Simulation summary

At the r2SCAN+rVV10 level, monoclinic C10H17N3O5S (P2_1, #4) shows a m_e*[010] of 8.1 m_e, a m_e* at 14° from a of 8.3 m_e and a m_e* (14° from c*) of 29 m_e.

At the r²SCAN level, CaLa2Pd4Al3 (P-4m2) shows a shortest Pd–Al distance of 2.52 Å, a shortest Ca–Pd distance of 2.77 Å and a shortest La–Pd distance of 3.32 Å.